{"compound": "orthorhombic ZrNbCN", "space_group": "Pmma", "method": "PBEsol", "DOS within ~0.2 eV of EF [states/eV per atom]": 0.237, "Voigt–Reuss–Hill shear modulus [GPa]": 158.6, "VRH-averaged elastic modulus E [GPa]": 401.2, "ν (Hill average)": 0.265, "polycrystalline longitudinal elastic wave velocity vl [km/s]": 8.053, "transverse wave speed cT in a polycrystalline solid [km/s]": 4.553}